Calculated properties

HSEsol predicts that the Sc$_{3}$Pd$_{2}$Zn (110) surface (#123) (9.3 Å slab) (remark: doubtful: it includes the strain energy of another functional's geometry) has a surface energy of 1.43 J/m².
DFT-PBEsol predicts that HfGeTe (#129) has a formation energy of -0.74 eV per atom.